Simulation summary

According to PBEsol, GaAlO2 (R-3m) has a formation enthalpy of -2.28 eV/atom.